DFT results

orthorhombic Ge1 Ti2 Zr1 (Cmcm)
functional: r2SCAN
bulk modulus: 126 GPa